C in Fd-3m, N on C's site next to O on C's site, charge -1, Cs symmetry, atom: the defect's N, with 3 C as neighbours
functional: r2SCAN meta-GGA
highest local vibrational mode (LVM) frequency with only this atom allowed to move: 1024 cm^-1
second-highest vibrational wavenumber from the single-atom partial Hessian (all other atoms frozen): 982 cm^-1
Einstein wavenumber along the softest principal axis (all other atoms fixed): 746 cm^-1

beta-Ga2O3 in C2/m, Li on Ga's site next to Si on Ga's site, charge +1, at a 4-fold site of Ga, C1 symmetry, atom: the defect's Si, with 4 O as neighbours
functional: r2SCAN meta-GGA
highest local vibrational mode (LVM) frequency with only this atom allowed to move: 693 cm^-1
second-highest vibrational wavenumber from the single-atom partial Hessian (all other atoms frozen): 610 cm^-1
Einstein wavenumber along the softest principal axis (all other atoms fixed): 589 cm^-1

BN in F-43m, C on N's site next to a vacancy of B, charge -1, nearly C3v symmetry, atom: the defect's C, with 3 B as neighbours
functional: PBEsol at r²SCAN's lattice
highest local vibrational mode (LVM) frequency with only this atom allowed to move: 967 cm^-1

GaN, Ga-site Si next to Ga-site Fe, charge 0, C1 symmetry, atom: the defect's Si, with 4 N as neighbours
functional: r2SCAN meta-GGA
highest local vibrational mode (LVM) frequency with only this atom allowed to move: 572 cm^-1
second-highest vibrational wavenumber from the single-atom partial Hessian (all other atoms frozen): 528 cm^-1
Einstein wavenumber along the softest principal axis (all other atoms fixed): 520 cm^-1

rhombohedral perovskite AlLaO$_{3}$, O-site N next to Al-site Hf, charge 0, C1 symmetry, atom: the defect's N, with 1 Al, 1 Hf and 4 La as neighbours
functional: r2SCAN meta-GGA
remark: the structure changed as it relaxed
highest local vibrational mode (LVM) frequency with only this atom allowed to move: 912 cm^-1
second-highest vibrational wavenumber from the single-atom partial Hessian (all other atoms frozen): 419 cm^-1
Einstein wavenumber along the softest principal axis (all other atoms fixed): 402 cm^-1

rutile SnO$_{2}$, H interstitial defect next to O-site N, charge 0, Cs symmetry, atom: the defect's H, with 1 N as neighbours
functional: r2SCAN meta-GGA
highest local vibrational mode (LVM) frequency with only this atom allowed to move: 3266 cm^-1
second-highest vibrational wavenumber from the single-atom partial Hessian (all other atoms frozen): 1202 cm^-1
Einstein wavenumber along the softest principal axis (all other atoms fixed): 924 cm^-1

zinc-blende GaAs in F-43m, S on As's site next to Si on Ga's site, charge 0, C3v symmetry, atom: the defect's Si, with 3 As as neighbours
functional: r2SCAN meta-GGA
highest local vibrational mode (LVM) frequency with only this atom allowed to move: 281 cm^-1
second-highest vibrational wavenumber from the single-atom partial Hessian (all other atoms frozen): 279 cm^-1
Einstein wavenumber along the softest principal axis (all other atoms fixed): 257 cm^-1

ZrHfO$_{4}$ in Pc, no. 7, O self-interstitial next to Hf-site Si, polar orthorhombic phase, Hf and Zr in alternate (001) planes, charge -2, at a 3-fold site of O, C1 symmetry, atom: the defect's O, with 1 Si, 1 Hf, 1 Zr and 6 O as neighbours
functional: r2SCAN meta-GGA
highest local vibrational mode (LVM) frequency with only this atom allowed to move: 737 cm^-1
second-highest vibrational wavenumber from the single-atom partial Hessian (all other atoms frozen): 540 cm^-1
Einstein wavenumber along the softest principal axis (all other atoms fixed): 334 cm^-1

InGaZnO4 in P2/m, Al on Ga's site next to interstitial O, Ga and Zn ordered in rows, charge -2, C1 symmetry, atom: the defect's O, with 1 Ga and 2 Zn as neighbours
functional: r2SCAN meta-GGA
remark: the structure may be metastable in r2SCAN
highest local vibrational mode (LVM) frequency with only this atom allowed to move: 601 cm^-1
second-highest vibrational wavenumber from the single-atom partial Hessian (all other atoms frozen): 460 cm^-1
Einstein wavenumber along the softest principal axis (all other atoms fixed): 419 cm^-1

zinc-blende InP in F-43m, N on P's site next to O on P's site, charge -1, C1 but nearly Cs symmetry, atom: the defect's O, with 3 In as neighbours
functional: r2SCAN meta-GGA
highest local vibrational mode (LVM) frequency with only this atom allowed to move: 425 cm^-1
second-highest vibrational wavenumber from the single-atom partial Hessian (all other atoms frozen): 368 cm^-1
Einstein wavenumber along the softest principal axis (all other atoms fixed): 147 cm^-1

monoclinic ZrO2 in P21/c, F on O's site next to Si on Zr's site, charge +1, at a 3-fold site of O, C1 symmetry, atom: the defect's Si, with 5 O as neighbours
functional: HSE06 at r²SCAN's lattice
highest local vibrational mode (LVM) frequency with only this atom allowed to move: 541 cm^-1

cubic Y$_{2}$O$_{3}$ in Ia$\bar{3}$, no. 206, O-site N next to O-site N, charge +4, C1 symmetry, atom: the other of the defect's two N, with 1 N and 4 Y as neighbours
functional: r2SCAN meta-GGA
highest local vibrational mode (LVM) frequency with only this atom allowed to move: 1530 cm^-1
second-highest vibrational wavenumber from the single-atom partial Hessian (all other atoms frozen): 385 cm^-1
Einstein wavenumber along the softest principal axis (all other atoms fixed): 171 cm^-1